Simulation summary

* ordered InP₀.₈As₀.₂(112̄0) slab [R3̄m], slab thickness = 3.9 Å: PBEsol WF 4.7 eV
* TaTe₅ [Cmcm], two-dimensional crystal, 2L: rVV10 (remark: doubtful) WF 4.3 eV
* VNiGe(010) slab [P2₁/m], slab thickness = 4.0 Å: r²SCAN+rVV10 WF 4.7 eV
* PdPt3Ge2 [Pmc21], (010) surface, 15.2 Å film: r²SCAN+SOC WF 4.9 eV
* Mg2AuAg [Fm-3m], (110) surface, 6.9 Å film: LDA WF 4.3 eV
* TiWSi [Pnma], (001) surface, 8.0 Å film: PBEsol WF 4.6 eV
* Fe₂Co₂Ge(0001) slab [R3̄m], slab thickness = 12.4 Å: r²SCAN+rVV10 WF 4.1 eV
* AgSn [I4/m], (100) surface, 10.6 Å film: GAM WF 4.0 eV
* Pt₂AuZn₇(112̄0) slab [P3m1], slab thickness = 6.4 Å: vdW-DF3-opt1 WF 4.7 eV
* LaY₃Ag₂(110) slab [P4/mmm], slab thickness = 10.1 Å: r2SCAN WF 3.1 eV
* ordered Mg₂.₅Zn₀.₅Ga₂(110) slab [P4/mmm], slab thickness = 9.3 Å: HSE06 (remark: doubtful: the cells may differ in a second way, such as a distortion that only some of them made, so their differences needn't come from the stated change) WF 3.9 eV
* AgCuSn(110) slab [F4̄3m], slab thickness = 6.4 Å: HSE12s (remark: doubtful) WF 4.3 eV
* TiRu₂Ni₃Al₄, film, in (110) orientation,, around 8 angstroms thick, outermost aluminum swapped out for silver: HSE12s WF 4.5 eV
* Sc3ZnAl3Ge2 [P-62m], (10-10) surface, 17.6 Å film: v2-sregTM WF 3.4 eV
* Rh₂Zn(001) slab [I4/mmm], slab thickness = 16.4 Å: PBEsol WF 5.2 eV
* AuBi(110) slab [Fm3̄m], slab thickness = 10.3 Å: HISS+SOC (remark: doubtful) WF 4.5 eV
* V₅Cr(100) slab [Cmmm], slab thickness = 4.1 Å: PBEsol WF 4.7 eV
* MgRuGa, film, in (100) orientation,, film thickness ~10 Å, plane indexed on the ordered lattice, Al replacing the outermost Ga atoms: HSE06 WF 4.2 eV
* AgCuO2 [P21/c], (010) surface, 8.2 Å film: PBEsol WF 5.8 eV
* VMo, film, in (001) orientation,, ~12 Å thick ({100} of the parent cubic lattice): PBEsol WF 4.1 eV
* FePd3 [I4/mmm], (100) surface, 3.8 Å film: HSE06 WF 4.5 eV
* TaWN(100) slab [P4/nmm], slab thickness = 9.2 Å: PBEsol WF 4.0 eV
* Hf2TaIr [P4/mmm], (110) surface, 6.9 Å film: r2SCAN WF 4.3 eV
* YAg₂Al₂(110) slab [P4/nmm], slab thickness = 8.5 Å: HSE06 WF 4.1 eV
* tellurium(311) slab [Pm3̄m], slab thickness = 9.5 Å: r2SCAN WF 5.0 eV; vs experimental value: Te (P3121): work function = 4.72 eV
* SrIrCoB₂(100) slab [I4̄m2], slab thickness = 3.7 Å: HSE06 (remark: doubtful) WF 4.6 eV
* MoRh4 [I4/m], (110) surface, 12.8 Å film: rev-vdW-DF2 WF 4.8 eV
* Ta₃Nb₄Co₆(101̄1) slab [R3̄m], slab thickness = 4.2 Å: r2SCAN (remark: doubtful) WF 4.1 eV
* Pd₆Ge₂S(101̄0) slab [P6̄2m], slab thickness = 17.9 Å: HSE06 WF 4.6 eV
* Cr5Ir [P4/mmm], (110) surface, 6.0 Å film: PBEsol (remark: doubtful) WF 5.1 eV
* YHfSb [P4/nmm], (001) surface, 8.1 Å film: HSE06 WF 2.1 eV
* Pd₂Cu(110) slab [I4/mmm], slab thickness = 9.6 Å: HSE06 WF 5.0 eV